* orthorhombic ScCuBaSeS2 (Cmcm): r2SCAN constant-volume specific heat capacity at 298 K 0.362 kJ/(kg K)
* FePO4·2H2O (P21/c): r²SCAN+U constant-volume specific heat capacity at 298 K 0.867 kJ/(kg K)
* triclinic FrSbBrF3 (P-1): r2SCAN constant-volume specific heat capacity at 298 K 0.283 kJ/(kg K)
* KNa2BN2 (I4/mmm): r2SCAN constant-volume specific heat capacity at 298 K 0.946 kJ/(kg K)
* hexagonal Ga2S3: r2SCAN constant-volume specific heat capacity at 298 K 0.469 kJ/(kg K)
* perovskite VYO3 (Pnma): r²SCAN+U constant-volume specific heat capacity at 298 K 0.510 kJ/(kg K)
* triclinic VCuO3F (P-1): r2SCAN constant-volume specific heat capacity at 298 K 0.624 kJ/(kg K)
* VSb(PO4)2 (P21/m): r²SCAN+U constant-volume specific heat capacity at 298 K 0.546 kJ/(kg K)
* rhombohedral Al2Zn3S6 (R3): r2SCAN constant-volume specific heat capacity at 298 K 0.540 kJ/(kg K)
* trigonal ordered Cd0.2Zn0.8Te (P3m1): r²SCAN+rVV10 constant-volume specific heat capacity at 298 K 0.238 kJ/(kg K)
* Al2ZnO4 spinel (Fd-3m): r2SCAN constant-volume specific heat capacity at 298 K 0.642 kJ/(kg K)
* fergusonite NbErO4: r2SCAN constant-volume specific heat capacity at 298 K 0.349 kJ/(kg K)
* monoclinic ZnCu2SiTeS3 (Cm): r2SCAN constant-volume specific heat capacity at 298 K 0.404 kJ/(kg K)
* orthorhombic AlY3O6 (Cmc2_1): r2SCAN constant-volume specific heat capacity at 298 K 0.486 kJ/(kg K)
* rhombohedral FeAlB2O6 (R-3): r²SCAN+U constant-volume specific heat capacity at 298 K 0.730 kJ/(kg K)
* monoclinic EuOHBr (C2/m): r2SCAN constant-volume specific heat capacity at 298 K 0.318 kJ/(kg K)
* tetragonal MgAs2 (I4_122): r2SCAN constant-volume specific heat capacity at 298 K 0.399 kJ/(kg K)
* triclinic BaMoB2O6 (P-1): r²SCAN+U constant-volume specific heat capacity at 298 K 0.463 kJ/(kg K)
* monoclinic NbGdO4 (P2/c): r2SCAN constant-volume specific heat capacity at 298 K 0.365 kJ/(kg K)
* triclinic TaLi8O6 (P-1): r2SCAN constant-volume specific heat capacity at 298 K 0.810 kJ/(kg K)
* monoclinic TaEuO4 (P2/c): r2SCAN constant-volume specific heat capacity at 298 K 0.290 kJ/(kg K)
* orthorhombic ZrGeSeS3 (Cmc2_1): r²SCAN+rVV10 constant-volume specific heat capacity at 298 K 0.398 kJ/(kg K)
* monoclinic InYS3 (P2_1/m): r²SCAN+rVV10 constant-volume specific heat capacity at 298 K 0.382 kJ/(kg K)
* trigonal Er2O2S (P-3m1): r2SCAN constant-volume specific heat capacity at 298 K 0.263 kJ/(kg K)
* monoclinic CsMnF4·2H2O (C2/c): r²SCAN+U constant-volume specific heat capacity at 298 K 0.649 kJ/(kg K)
* rhombohedral Ga2Se3O12 (R-3): r2SCAN constant-volume specific heat capacity at 298 K 0.532 kJ/(kg K)
* trigonal PdLaSbO6 (P312): r2SCAN constant-volume specific heat capacity at 298 K 0.363 kJ/(kg K)
* orthorhombic SnAl2O4 (Ama2): r2SCAN constant-volume specific heat capacity at 298 K 0.517 kJ/(kg K)
* tetragonal CoZnMg6O8 (P4/mmm): r²SCAN+U constant-volume specific heat capacity at 298 K 0.765 kJ/(kg K)
* triclinic Zr3Sc4O12 (P-1): r2SCAN constant-volume specific heat capacity at 298 K 0.558 kJ/(kg K)
* monoclinic Mg3CaSi4O12 (C2): r2SCAN constant-volume specific heat capacity at 298 K 0.779 kJ/(kg K)
* orthorhombic Tb2BaO4 (Pnma): r2SCAN constant-volume specific heat capacity at 298 K 0.288 kJ/(kg K)